First-principles data

crystal & method & mixing enthalpy with respect to F-43m InP and F-43m GaP [meV per atom] \\
\hline
luzonite-type In0.25Ga0.75P & PET-OMAD-S (machine-learned potential) & 18.98 \\